Simulation summary

monoclinic HgSnS in P2$_{1}$/m, no. 11 by r2SCAN+rVV10 → elastic constant (C11) 34.1 GPa, elastic constant (C12) 17.9 GPa, elastic constant (C13) 14.3 GPa, elastic constant (C22) 41.8 GPa, elastic constant (C23) 21.5 GPa, elastic constant (C33) 22.7 GPa